Q: What does DFT-r2SCAN give for a Zr substitutional on Nb in A15 niobium-three-tin in Pm3̄n (4.17% Zr substitution)?
A: The cell length a is 5.316 Å, the average of the 14 shortest interatomic distances from the doping site is 3.123 Å and the ΔV/V (per-atom volumes) is 0.784 %.

Q: What does DFT-PBE give for rhombohedral As4 Br3 Cl1 Mg8 in R3̄m?
A: The formation energy from the elements is -0.90 eV atom⁻¹.

Task: estimate the HSEsol result for a (100)-oriented surface of tetragonal Cl2 Mg1 Na4 Te2 in I4/mmm (5.9 Å thick layer).
Answer: calculated bandgap 2.79 eV

Task: estimate the DFT-PBEsol result for the (11-20) surface of MoP in P-6m2 (8.0 Å film).
Answer: mean nearest-neighbor separation 2.400 Å, film thickness measured between the outermost atomic centers 6.664 Å and separation of the closest pair of atoms 2.368 Å

As measured, CdS (P63mc) has a band gap of 2.42 eV (hexagonal).
Q: What does HSE06@PBE give for wurtzite CdS in P63mc?
A: The calculated lowest direct bandgap is 2.112 eV.

Q: What does DFT (LDA) give for the (110) surface of RhSb3 in Im-3 (9.8 Å film)?
A: The electron work function is 4.78 eV.

Q: What does DFT-PBEsol give for a (112̄0)-oriented surface of rhombohedral lithium indate (LiInO₂) in R3̄m (9.5 Å thick layer)?
A: The calculated lowest direct bandgap is 1.630 eV.

Q: What does DFT-PBEsol give for a (010)-oriented surface of orthorhombic As2 Cr1 Mn1 in Pmc2₁ (6.1 Å thick layer) (remark: doubtful)?
A: The highest spin moment of any atom is 2.540 μ_B.